Computed values

Compound, Case, Functional, Remark, O-N bond length [Å], "Highest harmonic wavenumber of the defect's atoms, with the host held [cm-1]", Bader charge of that O [e], Bader charge of that N [e]
nitrogen incorporated in place of oxygen in an amorphous InGaZnO4 network quenched at 270 kelvin per picosecond, "charge +1, as N bonded to an O, with O bonded to Ga at 1.89 Å, Ga at 2.20 Å, and N bonded to Zn at 1.94 Å, Zn at 1.97 Å, Zn at 2.03 Å", DFT (r2SCAN), a learned potential made the glass, 1.540, 758, -0.92, -0.89
N on O's site in amorphous In-Ga oxide (In:Ga = 3:1), "charge +1, as N bonded to an O, with O bonded to Ga at 2.10 Å, In at 2.19 Å, and N bonded to Ga at 1.89 Å, Ga at 1.96 Å, In at 2.17 Å", DFT (r2SCAN), a learned potential made the glass, 1.462, 916, -0.83, -0.92
N on O's site in amorphous In-Ga-Zn oxide (In:Ga:Zn = 5:1:6), "charge +1, as N bonded to an O, with O bonded to Zn at 2.03 Å, In at 2.23 Å, and N bonded to Zn at 1.98 Å, In at 2.16 Å, In at 2.21 Å", DFT (r2SCAN), a learned potential made the glass, 1.510, 783, -0.88, -0.85
substitutional nitrogen impurity (N_O) in an amorphous oxide of In and Ga in the atomic ratio 1:1, "charge +1, as N bonded to an O, with O bonded to Ga at 1.93 Å, In at 2.28 Å, and N bonded to Ga at 1.97 Å, Ga at 2.03 Å, In at 2.21 Å", DFT (r2SCAN), a learned potential made the glass, 1.518, 786, -0.91, -0.95